Simulation summary

Q: What does HSE06 on r²SCAN geometries give for an O atom (bonded to 1 Ga and 2 Zn; 3.88 Å from the defect) at an O vacancy holding one H (charge -1; as H on metal; the missing O was bonded to 1 Ga and 3 Zn; nearest metals Zn at 1.3 Å, Ga at 1.7 Å, Zn at 2.0 Å, Zn at 2.1 Å and Zn at 3.2 Å) in amorphous Ga-Zn mixed oxide with a molar Ga-to-Zn ratio of 1:2 (remark: such values missed their lab check; a learned potential made the glass; it may ionize in a larger cell; metals trap two of the electrons, and in HSE06 such forms are almost never as stable as charge +1)?
A: The ¹⁷O QCC (C_Q) is 5.06 MHz.

Task: estimate the TASK on r²SCAN+rVV10 geometries result for a shorted capacitor of tetragonal (P4mm) BaTiO3 (001) on SrO-ended SrRuO3(001) and under TiN(001) (17 cation planes thick, ending in TiO2, cubic perovskite SrRuO3 and rock-salt TiN strained to fit the film, abrupt single-domain model, polarized away from the top interface, reached by spontaneous reversal from the opposite polarity) (remark: the same calculation in HSE06 missed its lab check; the top electrode is strained by up to 6.1%; sensitive to spin; carriers spilled into the film in r2SCAN+rVV10, so barriers and fields reflect a pinned band edge, not the interface).
Answer: φ_Bn at the interface where P points from the electrode into the film 0.04 eV, electron injection barrier at the electrode to which the polarization points 0.15 eV, hole barrier height for polarization directed away from the interface 2.59 eV and E_F − E_V at the interface that the polarisation points towards 2.47 eV

Task: estimate the r²SCAN with a full core hole result for an O atom (of a hydroxyl; neighbours In at 2.10 Å (which has 6 O), In at 2.27 Å (6 O), In at 2.48 Å (7 O); H at 0.973 Å; 0.97 Å from the defect) at interstitial H (charge +1; as a hydroxyl; nearest metals In at 2.4 Å, In at 2.4 Å, In at 2.5 Å, In at 2.7 Å and In at 3.5 Å) in amorphous In2O3 (remark: such values missed their lab check; a learned potential made the glass; the structure isn't a minimum in HSE06).
Answer: defect-induced shift of the same atom's O K-edge onset 2.05 eV and O K-edge XAS centroid shift vs. the same atom in the defect-free structure 0.86 eV

Task: estimate the PBE0-D3(BJ)//ωB97X-D3(BJ) result for the gas-phase silylation SnCl2 + SiH2Cl2 → Sn(SiHCl2)Cl + HCl (remark: not checked against measurements).
Answer: enthalpy change of the reaction at 298 K 119.7 kJ mol⁻¹

Q: What does HSE06 at r²SCAN's lattice give for Mg_Al in alpha-Al2O3 [R-3c, No. 167] (charge -1, C3 symmetry, atom: the defect's Mg, with 6 O as neighbours)?
A: The Einstein wavenumber ν̃_E in the stiffest direction with the remaining atoms held fixed is 447 cm^-1.

Task: estimate the r²SCAN+rVV10 result for one HCl molecule in SiO2 glass of ordinary density modelled by the bond-switching method (lowest-energy interstitial site of one cell, centre 3.18 Å from the nearest pristine host atom, shortest contact with the host H···O 1.93 Å) (remark: not checked against measurements; the glass is a bond-switching model).
Answer: energy of solution from the gas phase (negative if energetically favourable) -0.45 eV and zero-point energy correction to the solution energy 0.05 eV

Task: estimate the TASK result for V_O plus 2 N replacing 2 neighboring O, near the a-HfO2/a-In2O3 heterointerface (z = 1.0 Å into amorphous HfO2, with z = 0 at interface 1) (remark: one site in one model; one charge is only metastable; involves a charge at which two N have bonded as N2 or its anion; the defect moves or rebonds away from this site; includes a wider rearrangement of the stack; the same calculation in HSE06 missed its lab check).
Answer: thermodynamic transition level ε(+2/+1) relative to the valence band maximum of amorphous In2O3 3.01 eV and thermodynamic transition level ε(+2/0) relative to the valence band maximum of amorphous In2O3 2.28 eV

Q: What does r²SCAN+rVV10 give for a polar o-phase (Pca21) Hf0.5Zr0.5O2 (111) layer between two grounded Pt (111) contacts (6 cation planes thick, ordered alloy, fcc Pt strained to fit the film, abrupt single-domain model, polarization counted from cubic fluorite, with 1/2 O removed and 1/2 N added for each outermost cation at its top interface) (remark: not checked against measurements; an electrode reconstructed; such voltages were far off in lab checks, mostly with the wrong sign)?
A: The built-in voltage V_bi (top minus bottom electron barrier, D = 0) is -0.22 V.

Q: What does PBEsol give for Al-substituted Pbca ZrO2 (antipolar orthorhombic), Al/(all cations) = 12.5%, compensating O vacancy site fraction = 3.12% (on a (111) polar-phase template at 0% epitaxial strain, in its own energetically favored orientation, one Zr28Al4O62 quasirandom configuration) (remark: not checked against measurements; the polar phase is strongly distorted)?
A: The total energy relative to the ferroelectric orthorhombic (Pca2_1) film is 32.3 meV per formula unit.

Q: What does r²SCAN with half a core hole give for an O atom (of a hydroxyl; neighbours Ga at 1.97 Å (which has 5 O), In at 2.13 Å (4 O), In at 2.60 Å (6 O); H at 0.988 Å; 0.99 Å from the defect) at interstitial H (charge +1; as a hydroxyl; nearest metals Ga at 2.5 Å, In at 2.6 Å, In at 2.9 Å, In at 3.0 Å and In at 3.1 Å) in amorphous In-Ga mixed oxide with a molar In-to-Ga ratio of 3:1 (broadening = 1 eV, energy calibrated to expt. ZnO peak) (remark: not checked against measurements; a learned potential made the glass)?
A: The absolute height of the 1st of 2 peaks in the oxygen K-edge absorption spectrum is 1.33 Mb and the peak absorption cross section at the oxygen K edge (2nd peak out of 2) is 1.16 Mb.

Q: What does r²SCAN+rVV10 give for a Hf atom (in C6H16HfN2; bonded to 2 N, and to 4 O of the surface) of the adsorbed product of the step O-H* + O-Hf(NEtMe)3* → (O)2Hf(NEtMe)2* + HNEtMe (earlier: Hf(NEtMe)4 binds at O-H and loses NEtMe as HNEtMe) on hydroxylated (-111) surface of monoclinic ZrO2 with 4.5 bridging OH groups per nm² (θ = 0.75 nm⁻²) (remark: the product may have lower forms)?
A: The minimum bond distance r_min(Hf–N) is 2.05 Å, the longest Hf–N bond is 2.21 Å, the shortest Hf–O_surf bond distance is 1.93 Å, the Hf-O bond length to surface (max) is 2.46 Å and the height h above the top non-H atom of the adsorbate-free slab is 0.7 Å.

Task: estimate the HSE06 on r²SCAN geometries result for a Zn atom (bonded to 3 O; 1.88 Å from the defect) at an O vacancy (charge +2; the missing O was bonded to 4 Zn; nearest metals Zn at 1.5 Å, Zn at 1.9 Å, Zn at 2.8 Å, Zn at 2.9 Å and Zn at 3.0 Å) in amorphous In-Zn mixed oxide with a molar In-to-Zn ratio of 1:3 (remark: such values missed their lab check; a learned potential made the glass; includes a lasting rearrangement of the glass).
Answer: ⁶⁷Zn quadrupolar coupling constant C_Q 47.0 MHz

Task: estimate the HSE06 result for Ni_Al in 2H-AlN (charge +1, spin 1, about C3v symmetry, nucleus: N with 1 Ni at 1.89 Å and 3 Al at 1.90 to 1.94 Å, 1.89 Å from the atom with the most spin, mean of 3 alike) (remark: may be spin-contaminated).
Answer: isotropic part of the nitrogen-14 hyperfine tensor 11.1 MHz, dipolar hyperfine coupling T of ¹⁴N (A∥ = A_iso + 2T) 4.37 MHz, ¹⁴N NQCC 1.80 MHz, EFG asymmetry (V_xx − V_yy)/V_zz 0.14, local spin population from Voronoi analysis 0.195 electrons and local s-channel spin population (PAW-sphere projection) 0.010 electrons

Task: estimate the BEEF-vdW on rescaled rev-vdW-DF2 geometries result for outward diffusion of F at the Ru/Si-terminated CsCl-type RuSi(110) surface (9.6 F/nm² adlayer (7/cell), weakest-bound atom, 2.15–4.3 Å deep → subsurface ≤ 2.15 Å deep, most stable site of each range, rest on the surface) (remark: not checked against measurements; the saddle leads to a state with a displaced host atom; not the effective barrier, as the route passes a lower minimum that would trap the atom).
Answer: energy of the saddle point relative to the starting site, without zero-point energy 0.31 eV

Task: estimate the LAK ΔSCF on r²SCAN geometries result for an In atom (with a share of the trapped electrons; neighbours O at 2.18, 2.21, 2.22 and 2.22 Å; H at 2.14 Å; nearest metal Ga at 2.60 Å; 1.55 Å from the defect) at an O vacancy holding one H (charge -1; as H on metal; the missing O was bonded to 1 In, 2 Ga and 1 Zn; nearest metals In at 1.6 Å, Ga at 2.0 Å, Ga at 2.1 Å, Zn at 2.7 Å and Ga at 3.5 Å) in amorphous phase of In-Ga-Zn-O with 2:3:1 cation stoichiometry (remark: not checked against measurements; a learned potential made the glass; it may ionize in a larger cell; metals trap two of the electrons, and in HSE06 such forms are almost never as stable as charge +1; without the cell's charged background, about 0.2 eV higher per unit of positive charge).
Answer: ΔBE(In 3d) relative to the In mean in the defect-free film -0.65 eV

Q: What does HSE06 give for Se_P in zinc blende GaP (remark: this method missed its lab check)?
A: The highest stable charge state is 1 e and the lowest thermodynamically stable charge state is 0.00 e.